Q: What does PET-OMat-S (machine-learned potential) give for Hf2TaMoC4 (space group I4/mmm)?
A: The K0 is 274 GPa.

Task: estimate the PET-MAD-S 1.6 (machine-learned potential) result for BeZn4Te5 (space group I-4m2).
Answer: K0 49 GPa

Q: What does PBEsol give for Sr2Ca4Te3Se3 (space group C2/m)?
A: The K0 is 43 GPa.

Task: estimate the MACE-MPA-0 (machine-learned potential) result for Sr2TiRuO6 (space group Fm-3m, #225).
Answer: K0 161 GPa